First-principles data

With optB88-vdW//PBE0-D3(BJ), we obtain for the gas-phase reaction BH2N(C(CH3)(NCH(CH3)2))(CH(CH3)2) → BH2N(C(CH3)(NCH(CH3)2))(CHCH3) + CH3 (remark: not checked against measurements) a reaction enthalpy at 298 K of 295.4 kJ/mol. Calculations on the gas-phase reaction VH4 + NH3 → VH3(NH2) + H2 with CCSD(T)//PBE0-D3(BJ) (remark: not checked against measurements; a large T1 diagnostic) yield a reaction enthalpy at 298 K of -142.7 kJ/mol. Calculations on gas-phase abstraction from MoBr4 by atomic hydrogen to form MoBr3 and HBr with PW6B95-D3(BJ)//ωB97X-D3(BJ) (remark: the same calculation in ωB97M-V missed its lab check on transition metals' reaction enthalpies) yield an enthalpy of reaction at 298 K of -76.0 kJ/mol. Calculations on the gas-phase reaction HfCpCl3 + Si(OCH3)(OSiH3)3 → Hf(OSi(OSiH3)3)CpCl2 + CH3Cl (second reactant: a molecular model of a methoxy group; surface modeled: silica) with PW6B95-D3(BJ)//ωB97X-D3(BJ) (remark: not checked against measurements) yield an enthalpy of reaction at 298 K of -35.2 kJ/mol. With PBE0-D3(BJ), we obtain for the gas-phase reaction AlH2(EtCp) → AlH2(CH3) + cyclo[C(CH2)CHCHCHCH] (remark: not checked against measurements) a reaction enthalpy at 298 K of 176.8 kJ/mol and a Δ_rS(298 K, 1 bar) of 179 J/(mol K). With ωB97M(2)//PBE0-D3(BJ), we obtain for the gas-phase reaction MoO2Br2 → MoO2Br + Br (remark: not checked against measurements) a reaction enthalpy at 298 K of 354.9 kJ/mol. With rev-vdW-DF2//PBE0-D3(BJ), we obtain for the gas-phase reaction Ru(C2H5)Cp(CO)2 → RuCp(CO)2 + C2H5 (remark: not checked against measurements) a reaction enthalpy at 298 K of 223.9 kJ/mol. Calculations on the gas-phase reaction SiI3N(C(CH3)(NCH3))(CH3) → SiI2N(C(CH3)(NCH3))(CH3) + I with ωB97M-V//PBE0-D3(BJ) yield a reaction enthalpy at 298 K of 264.7 kJ/mol. Calculations on the gas-phase reaction SiH3(OSiMe3) → SiH2 + SiMe3(OH) with ωB97M-V//PBE0-D3(BJ) (remark: not checked against measurements) yield a reaction enthalpy at 298 K of 326.2 kJ/mol, a ΔG_r at 298 K and 1 bar of 281 kJ/mol, a ΔG_r at 500 K and 1 bar of 247 kJ/mol and a ΔG_r at 700 K and 1 bar of 213 kJ/mol. With ωB97M-V//ωB97X-D3(BJ), we obtain for the gas-phase oxygen atom transfer (OAT) reaction of MoO2Cl2 with CO forming MoOCl2 and CO2 (remark: this method missed its lab check on transition metals' reaction enthalpies) an enthalpy of reaction at 298 K of 28.2 kJ/mol, a free enthalpy of reaction Δ_rG at 100 °C and 1 bar of 22.6 kJ/mol, a free enthalpy of reaction Δ_rG at 200 °C and 1 bar of 21.4 kJ/mol, a free enthalpy of reaction Δ_rG at 300 °C and 1 bar of 20.4 kJ/mol and a free enthalpy of reaction Δ_rG at 400 °C and 1 bar of 19.5 kJ/mol. With ωB97M-V//PBE0-D3(BJ), we obtain for the gas-phase reaction TiCp2HMe → TiCp2 + CH4 (remark: not checked against measurements; unsure, as CCSD(T) disagrees) a reaction enthalpy at 298 K of -23.5 kJ/mol, a ΔG_r at 298 K and 1 bar of -70 kJ/mol, a ΔG_r at 500 K and 1 bar of -100 kJ/mol and a ΔG_r at 700 K and 1 bar of -127 kJ/mol. Calculations on the gas-phase reaction HfI4 + SiH3OH → Hf(OSiH3)I3 + HI (second reactant: a molecular model of a lone silanol, in its smallest model; surface modeled: silica) with CCSD(T)//ωB97X-D3(BJ) (remark: not checked against measurements) yield an enthalpy of reaction at 298 K of -30.8 kJ/mol. Calculations on the gas-phase reaction ZnCl(NHiPr) → ZnCl(NH2) + propene with r2SCAN-D4//PBE0-D3(BJ) (remark: not checked against measurements) yield a reaction enthalpy at 298 K of 67.6 kJ/mol. With r2SCAN-D4//ωB97X-D3(BJ), we obtain for the gas-phase reaction MoF6 + Si(CH3)(OSiH3)3 → Mo(CH3)F5 + SiF(OSiH3)3 (second reactant: a molecular model of a methyl; surface modeled: a low-k organosilicate) (remark: not checked against measurements) an enthalpy of reaction at 298 K of -5.2 kJ/mol. With ωB97M-V//ωB97X-D3(BJ), we obtain for the homogeneous gas reaction MoOCl4 + SiH3 → MoOCl3 + SiH3Cl (abstraction route) (remark: this method missed its lab check on transition metals' reaction enthalpies) an enthalpy of reaction at 298 K of -282.9 kJ/mol, a free enthalpy of reaction Δ_rG at 100 °C and 1 bar of -293.8 kJ/mol, a free enthalpy of reaction Δ_rG at 200 °C and 1 bar of -296.2 kJ/mol, a free enthalpy of reaction Δ_rG at 300 °C and 1 bar of -298.5 kJ/mol and a free enthalpy of reaction Δ_rG at 400 °C and 1 bar of -300.6 kJ/mol. Calculations on gas-phase ligand exchange between IrF6 and AlCl3 to form IrClF5 and AlCl2F with PBE0-D3(BJ)//ωB97X-D3(BJ) (remark: not checked against measurements; strong spin-orbit coupling is left out) yield an enthalpy of reaction at 298 K of -58.1 kJ/mol. With ωB97M-V//PBE0-D3(BJ), we obtain for the gas-phase reaction GeMe3(tBu) → GeHMe3 + Me2C=CH2 (remark: not checked against measurements) a reaction enthalpy at 298 K of 96.7 kJ/mol, a ΔG_r at 298 K and 1 bar of 44 kJ/mol, a ΔG_r at 500 K and 1 bar of 7 kJ/mol and a ΔG_r at 700 K and 1 bar of -29 kJ/mol. With PBE0-D3(BJ), we obtain for the gas-phase reaction SiHMe(OEt)2 + HF → SiHMeF(OEt) + EtOH (remark: not checked against measurements) a reaction enthalpy at 298 K of -39.7 kJ/mol and an entropy change of the reaction at 298 K and 1 bar of 32 J/(mol K). With CCSD(T)//PBE0-D3(BJ), we obtain for the gas-phase reaction Al(C2H5)2(CH3O) → Al(C2H5)2 + CH3O (remark: not checked against measurements) a reaction enthalpy at 298 K of 490.3 kJ/mol. Calculations on the gas-phase ligand exchange Ru(acac)2(CO)2 + SiH2Cl2 → Ru(acac)Cl(CO)2 + SiH2ClOC(CH3)(CHC(CH3)(O)) (acac: acetylacetonate) with ωB97M-V//ωB97X-D3(BJ) (remark: not checked against measurements) yield an enthalpy of reaction at 298 K of 82.0 kJ/mol, a free enthalpy of reaction Δ_rG at 100 °C and 1 bar of 67.6 kJ/mol, a free enthalpy of reaction Δ_rG at 200 °C and 1 bar of 63.3 kJ/mol, a free enthalpy of reaction Δ_rG at 300 °C and 1 bar of 59.1 kJ/mol and a free enthalpy of reaction Δ_rG at 400 °C and 1 bar of 54.7 kJ/mol. Calculations on the gas-phase reaction ZrBr4 → ZrBr3 + Br with optB88-vdW//PBE0-D3(BJ) (remark: not checked against measurements) yield a reaction enthalpy at 298 K of 415.1 kJ/mol. Calculations on the gas-phase abstraction RhH(CO)4 + CH3 → Rh(CO)4 + CH4 with r2SCAN-D4//ωB97X-D3(BJ) (remark: the same calculation in ωB97M-V missed its lab check on transition metals' reaction enthalpies) yield an enthalpy of reaction at 298 K of -141.4 kJ/mol. With r2SCAN-D4//ωB97X-D3(BJ), we obtain for the insertion channel of the gas-phase SiF2 + RhCl(PF3)2 reaction leading to Rh(SiClF2)(PF3)2 (remark: the same calculation in ωB97M-V missed its lab check on transition metals' reaction enthalpies; the bond is only partly broken in the product) an enthalpy of reaction at 298 K of -228.2 kJ/mol. Calculations on the gas-phase reaction HCOOH → H2O + CO with PBE0-D3(BJ) (remark: not checked against measurements) yield a reaction enthalpy at 298 K of 65.6 kJ/mol and a Δ_rS(298 K, 1 bar) of 138 J/(mol K). With r2SCAN-D4//PBE0-D3(BJ), we obtain for the gas-phase reaction As(NEt2)3 → AsH(NEt2)2 + EtN=CHMe (remark: not checked against measurements) a reaction enthalpy at 298 K of 74.6 kJ/mol. Calculations on the gas-phase reaction AlH2Cl → AlH + HCl with rev-vdW-DF2//PBE0-D3(BJ) (remark: the same calculation in ωB97M-V missed its lab check) yield a reaction enthalpy at 298 K of 264.1 kJ/mol. Calculations on the gas-phase reaction MoO2Br2 + SiF(OSiH3)3 → MoO(OSi(OSiH3)3)Br2F (second reactant: a molecular model of a fluoride; surface modeled: silica) with PBE0-D3(BJ)//ωB97X-D3(BJ) (remark: not checked against measurements; the new group bends back onto the metal, which a surface may not allow) yield an enthalpy of reaction at 298 K of -2.6 kJ/mol. Calculations on the gas-phase reaction GeH3(SH) → GeH2 + H2S with r2SCAN-D4//PBE0-D3(BJ) (remark: not checked against measurements) yield a reaction enthalpy at 298 K of 202.8 kJ/mol. With ωB97M(2)//PBE0-D3(BJ), we obtain for the gas-phase reaction P(OMe)3 + H2O → P(OH)(OMe)2 + MeOH (remark: not checked against measurements) a reaction enthalpy at 298 K of 8.0 kJ/mol. Calculations on the gas-phase reaction PtMe2(cod) + H2O → PtMe(OH)(cod) + CH4 (cod: 1,5-cyclooctadiene) with ωB97M(2)//PBE0-D3(BJ) (remark: not checked against measurements) yield a reaction enthalpy at 298 K of -27.4 kJ/mol. With CCSD(T)//PBE0-D3(BJ), we obtain for the gas-phase reaction BH2(NHtBu) → BH2(NH2) + Me2C=CH2 (remark: not checked against measurements) a reaction enthalpy at 298 K of 67.8 kJ/mol. Calculations on the gas-phase reaction SeH(NMe2) → Se + HNMe2 with r2SCAN-D4//PBE0-D3(BJ) (remark: not checked against measurements) yield a reaction enthalpy at 298 K of 133.8 kJ/mol.